Relaxed structures from a DFT study of CH3O adsorbed on Al/Cu-terminated θ-CuAl2(101)

They can include metastable forms and reference structures, such as a clean host or a free molecule. Learned potentials proposed many of the starting structures, and made any amorphous part.

A slab (Al48CCu24H3O), relaxed in rev-vdW-DF2 with the first 30 atoms held:
77
Lattice="12.0884 0 0 -3.0221 11.6434 0 0 0 22.5" pbc="T T F"
Al 3.979 2.763 6
Al 10.023 2.763 6
Al 0.957 6.644 6
Al 7.001 6.644 6
Al -2.065 10.525 6
Al 3.979 10.525 6
Cu 0 1.254 6.348
Cu 6.044 1.254 6.348
Cu 3.022 5.135 6.348
Cu 9.066 5.135 6.348
Cu 0 9.016 6.348
Cu 6.044 9.016 6.348
Al 0.957 3.626 6.696
Al 7.001 3.626 6.696
Al 3.979 7.507 6.696
Al 10.023 7.507 6.696
Al 0.957 11.388 6.696
Al 7.001 11.388 6.696
Al 2.065 1.235 7.896
Al 8.11 1.235 7.896
Al -0.957 5.116 7.896
Al 5.088 5.116 7.896
Al 2.065 8.997 7.896
Al 8.11 8.997 7.896
Cu 3.022 3.607 8.244
Cu 9.066 3.607 8.244
Cu 0 7.488 8.244
Cu 6.044 7.488 8.244
Cu 3.022 11.369 8.244
Cu 9.066 11.369 8.244
Al 5.082 2.097 8.591
Al 11.113 2.083 8.591
Al 2.062 5.971 8.591
Al 8.093 5.958 8.595
Al -0.97 9.835 8.603
Al 5.046 9.838 8.588
Al 0.968 3.57 9.749
Al 7.005 11.323 9.747
Al 0.941 11.368 9.698
Al 7.02 3.565 9.761
Al 3.991 7.449 9.791
Al 10.036 7.439 9.763
Cu 9.051 2.037 10.143
Cu 3.011 2.053 10.137
Cu -0.011 5.924 10.14
Cu 9.06 9.807 10.148
Cu 6.032 5.914 10.15
Cu 2.984 9.818 10.193
Al 0.958 0.515 10.496
Al 6.987 0.494 10.523
Al 4.012 4.356 10.49
Al 10.023 4.377 10.507
Al 7.042 8.228 10.505
Al 0.983 8.263 10.508
Al 2.037 5.844 11.619
Al 5.103 9.772 11.557
Al 5.009 1.965 11.717
Al 11.083 2.004 11.658
Al 8.064 5.869 11.659
Al -0.971 9.787 11.658
Cu 9.104 0.426 12.029
Cu 2.979 0.471 12.029
Cu 0.013 4.315 12.028
Cu 6.08 4.267 12.034
Cu 9.107 8.194 12.036
Cu 3.114 8.122 12.074
Al 7.712 2.493 12.347
Al 1.662 2.555 12.347
Al -1.359 6.394 12.344
Al 7.74 10.298 12.342
Al 1.748 10.558 12.27
Al 4.704 6.312 12.376
O 2.427 9.51 13.528
H 1.042 8.41 14.648
C 1.881 9.112 14.791
H 1.523 9.992 15.346
H 2.67 8.613 15.373

A slab (Al48CCu24H3O), relaxed in rev-vdW-DF2 with the first 30 atoms held:
77
Lattice="12.0884 0 0 -3.0221 11.6434 0 0 0 22.5" pbc="T T F"
Al 3.979 2.763 6
Al 10.023 2.763 6
Al 0.957 6.644 6
Al 7.001 6.644 6
Al -2.065 10.525 6
Al 3.979 10.525 6
Cu 0 1.254 6.348
Cu 6.044 1.254 6.348
Cu 3.022 5.135 6.348
Cu 9.066 5.135 6.348
Cu 0 9.016 6.348
Cu 6.044 9.016 6.348
Al 0.957 3.626 6.696
Al 7.001 3.626 6.696
Al 3.979 7.507 6.696
Al 10.023 7.507 6.696
Al 0.957 11.388 6.696
Al 7.001 11.388 6.696
Al 2.065 1.235 7.896
Al 8.11 1.235 7.896
Al -0.957 5.116 7.896
Al 5.088 5.116 7.896
Al 2.065 8.997 7.896
Al 8.11 8.997 7.896
Cu 3.022 3.607 8.244
Cu 9.066 3.607 8.244
Cu 0 7.488 8.244
Cu 6.044 7.488 8.244
Cu 3.022 11.369 8.244
Cu 9.066 11.369 8.244
Al 5.046 2.075 8.588
Al 11.118 2.073 8.603
Al 2.06 5.979 8.591
Al 8.091 5.965 8.591
Al 5.071 9.839 8.595
Al -0.96 9.852 8.591
Al 0.94 3.606 9.697
Al 7.005 3.561 9.747
Al 10.034 7.451 9.749
Al 3.999 7.446 9.761
Al 0.969 11.33 9.791
Al 7.014 11.32 9.763
Cu 9.06 2.045 10.148
Cu -0.011 5.934 10.137
Cu 6.029 5.918 10.143
Cu 9.056 9.805 10.14
Cu 2.984 2.055 10.192
Cu 3.01 9.795 10.15
Al 0.983 0.501 10.508
Al 7.042 0.466 10.505
Al 3.965 4.375 10.523
Al 10.024 4.396 10.496
Al 0.991 8.237 10.49
Al 7.002 8.258 10.507
Al 5.102 2.01 11.558
Al -0.985 9.725 11.618
Al 11.117 2.025 11.658
Al 1.987 5.847 11.717
Al 8.061 5.885 11.658
Al 5.043 9.75 11.659
Cu 9.107 0.432 12.036
Cu 6.082 4.307 12.029
Cu -0.042 4.352 12.029
Cu 3.058 8.148 12.034
Cu 9.08 8.196 12.028
Cu 3.114 0.36 12.074
Al 7.74 2.536 12.342
Al 1.747 2.794 12.268
Al -1.359 6.436 12.347
Al 4.69 6.374 12.347
Al 7.709 10.276 12.344
Al 1.682 10.193 12.377
O 2.425 1.747 13.528
H 1.055 0.634 14.653
C 1.88 1.353 14.792
H 1.501 2.233 15.334
H 2.675 0.878 15.385

A slab (Al48CCu24H3O), relaxed in rev-vdW-DF2 with the first 30 atoms held:
77
Lattice="12.0884 0 0 -3.0221 11.6434 0 0 0 22.5" pbc="T T F"
Al 3.979 2.763 6
Al 10.023 2.763 6
Al 0.957 6.644 6
Al 7.001 6.644 6
Al -2.065 10.525 6
Al 3.979 10.525 6
Cu 0 1.254 6.348
Cu 6.044 1.254 6.348
Cu 3.022 5.135 6.348
Cu 9.066 5.135 6.348
Cu 0 9.016 6.348
Cu 6.044 9.016 6.348
Al 0.957 3.626 6.696
Al 7.001 3.626 6.696
Al 3.979 7.507 6.696
Al 10.023 7.507 6.696
Al 0.957 11.388 6.696
Al 7.001 11.388 6.696
Al 2.065 1.235 7.896
Al 8.11 1.235 7.896
Al -0.957 5.116 7.896
Al 5.088 5.116 7.896
Al 2.065 8.997 7.896
Al 8.11 8.997 7.896
Cu 3.022 3.607 8.244
Cu 9.066 3.607 8.244
Cu 0 7.488 8.244
Cu 6.044 7.488 8.244
Cu 3.022 11.369 8.244
Cu 9.066 11.369 8.244
Al 5.077 2.088 8.59
Al 11.117 2.089 8.582
Al 2.036 5.958 8.583
Al 8.092 5.97 8.592
Al -0.992 9.828 8.608
Al 5.064 9.848 8.593
Al 7.014 3.581 9.75
Al 3.994 7.444 9.697
Al 0.936 11.341 9.712
Al 0.966 3.565 9.752
Al 10.017 7.452 9.767
Al 7.003 11.335 9.754
Cu 3.018 2.043 10.146
Cu 9.064 2.057 10.135
Cu -0.028 5.926 10.139
Cu 6.028 5.935 10.153
Cu 3.024 9.818 10.191
Cu 9.017 9.812 10.171
Al 0.998 0.49 10.519
Al 7.038 0.51 10.467
Al 4.002 4.367 10.495
Al 10.021 4.388 10.505
Al 0.927 8.298 10.525
Al 6.875 8.312 10.562
Al 11.121 2.006 11.632
Al 1.997 5.798 11.642
Al 8.06 5.895 11.64
Al 5.046 2.001 11.673
Al -0.966 9.794 11.695
Cu 3.001 8.04 11.896
Cu 9.127 0.482 12.02
Cu -0.002 4.311 12.035
Cu 6.07 4.299 12.028
Cu 9.056 8.21 12.039
Al 4.847 9.897 12.018
Cu 3.064 0.44 12.058
Al 1.69 2.553 12.345
Al 7.744 2.553 12.329
Al -1.364 6.427 12.339
Al 4.705 6.384 12.35
Al 2.05 10.763 12.296
Al 7.63 10.274 12.367
O 3.492 10.328 13.386
C 3.739 10.732 14.753
H 4.447 11.575 14.761
H 2.792 11.037 15.22
H 4.166 9.882 15.305

A slab (Al48CCu24H3O), relaxed in rev-vdW-DF2 with the first 30 atoms held:
77
Lattice="12.0884 0 0 -3.0221 11.6434 0 0 0 22.5" pbc="T T F"
Al 3.979 2.763 6
Al 10.023 2.763 6
Al 0.957 6.644 6
Al 7.001 6.644 6
Al -2.065 10.525 6
Al 3.979 10.525 6
Cu 0 1.254 6.348
Cu 6.044 1.254 6.348
Cu 3.022 5.135 6.348
Cu 9.066 5.135 6.348
Cu 0 9.016 6.348
Cu 6.044 9.016 6.348
Al 0.957 3.626 6.696
Al 7.001 3.626 6.696
Al 3.979 7.507 6.696
Al 10.023 7.507 6.696
Al 0.957 11.388 6.696
Al 7.001 11.388 6.696
Al 2.065 1.235 7.896
Al 8.11 1.235 7.896
Al -0.957 5.116 7.896
Al 5.088 5.116 7.896
Al 2.065 8.997 7.896
Al 8.11 8.997 7.896
Cu 3.022 3.607 8.244
Cu 9.066 3.607 8.244
Cu 0 7.488 8.244
Cu 6.044 7.488 8.244
Cu 3.022 11.369 8.244
Cu 9.066 11.369 8.244
Al 5.071 2.077 8.595
Al 11.128 2.09 8.591
Al 2.025 5.957 8.588
Al 8.096 5.954 8.603
Al 5.068 9.846 8.591
Al -0.962 9.86 8.591
Al 3.983 7.442 9.747
Al 10.006 7.487 9.697
Al 7.012 11.332 9.749
Al 0.969 3.568 9.791
Al 7.014 3.558 9.763
Al 0.976 11.328 9.761
Cu 9.056 2.043 10.14
Cu 6.038 5.926 10.148
Cu 3.007 9.799 10.143
Cu 9.056 9.815 10.137
Cu 3.01 2.033 10.15
Cu -0.038 5.937 10.192
Al 0.99 0.475 10.49
Al 7.002 0.496 10.507
Al 4.02 4.347 10.505
Al 10.049 4.383 10.509
Al 0.942 8.256 10.522
Al 7.002 8.277 10.497
Al 11.104 1.964 11.619
Al 2.081 5.891 11.557
Al 5.043 1.988 11.659
Al 8.096 5.906 11.659
Al -1.035 9.728 11.717
Al 5.039 9.766 11.658
Cu 3.058 0.386 12.034
Cu 9.08 0.434 12.028
Cu 6.085 4.313 12.036
Cu 3.059 8.188 12.029
Cu 9.024 8.233 12.029
Cu 0.093 4.241 12.074
Al 7.709 2.514 12.344
Al 4.718 6.417 12.342
Al -1.272 6.679 12.268
Al 1.668 10.255 12.347
Al 7.707 10.317 12.347
Al 1.682 2.431 12.376
O -0.591 5.634 13.527
H 10.138 4.532 14.674
C -1.121 5.248 14.799
H -1.488 6.132 15.343
H -0.32 4.77 15.383

A slab (Al48CCu24H3O), relaxed in rev-vdW-DF2 with the first 30 atoms held:
77
Lattice="12.0884 0 0 -3.0221 11.6434 0 0 0 22.5" pbc="T T F"
Al 3.979 2.763 6
Al 10.023 2.763 6
Al 0.957 6.644 6
Al 7.001 6.644 6
Al -2.065 10.525 6
Al 3.979 10.525 6
Cu 0 1.254 6.348
Cu 6.044 1.254 6.348
Cu 3.022 5.135 6.348
Cu 9.066 5.135 6.348
Cu 0 9.016 6.348
Cu 6.044 9.016 6.348
Al 0.957 3.626 6.696
Al 7.001 3.626 6.696
Al 3.979 7.507 6.696
Al 10.023 7.507 6.696
Al 0.957 11.388 6.696
Al 7.001 11.388 6.696
Al 2.065 1.235 7.896
Al 8.11 1.235 7.896
Al -0.957 5.116 7.896
Al 5.088 5.116 7.896
Al 2.065 8.997 7.896
Al 8.11 8.997 7.896
Cu 3.022 3.607 8.244
Cu 9.066 3.607 8.244
Cu 0 7.488 8.244
Cu 6.044 7.488 8.244
Cu 3.022 11.369 8.244
Cu 9.066 11.369 8.244
Al 5.082 2.097 8.591
Al 11.112 2.083 8.591
Al 2.062 5.971 8.591
Al 8.093 5.958 8.595
Al -0.97 9.835 8.603
Al 5.046 9.838 8.588
Al 0.968 3.57 9.749
Al 7.005 11.323 9.747
Al 0.94 11.368 9.698
Al 7.02 3.565 9.761
Al 3.991 7.449 9.791
Al 10.036 7.439 9.763
Cu 9.051 2.037 10.143
Cu 3.011 2.052 10.137
Cu -0.011 5.923 10.14
Cu 9.06 9.807 10.148
Cu 6.032 5.914 10.15
Cu 2.984 9.818 10.193
Al 0.957 0.515 10.496
Al 6.987 0.494 10.523
Al 4.013 4.356 10.49
Al 10.024 4.377 10.507
Al 7.041 8.229 10.505
Al 0.982 8.263 10.508
Al 2.037 5.844 11.618
Al 5.102 9.772 11.558
Al 5.009 1.965 11.717
Al 11.083 2.004 11.658
Al 8.065 5.869 11.659
Al -0.971 9.787 11.658
Cu 9.103 0.426 12.029
Cu 2.979 0.471 12.029
Cu 0.014 4.315 12.028
Cu 6.08 4.267 12.034
Cu 9.107 8.194 12.036
Cu 3.114 8.122 12.074
Al 7.712 2.493 12.347
Al 1.663 2.555 12.347
Al -1.358 6.395 12.344
Al 7.74 10.298 12.342
Al 1.747 10.556 12.269
Al 4.704 6.312 12.376
O 2.42 9.505 13.528
H 1.03 8.396 14.633
C 1.864 9.102 14.785
H 1.494 9.98 15.336
H 2.649 8.607 15.374
